DFT results

r2SCAN+SOC gives a neutral Zr self-interstitial (Zr_{i}) in Pt3 Se7 Te1 Zr1 (space group #156) (36-atom cell) an electronic DOS in a window of about ±0.4 eV centered on the Fermi energy of 0.366 states/eV per atom. DFT (LDA) gives Sb substituting for Te (site 4 of 5) in HfSeTe (space group Cm) (1 in 10) an electronic DOS in a window of about ±0.4 eV centered on the Fermi energy of 0.249 states/eV per atom.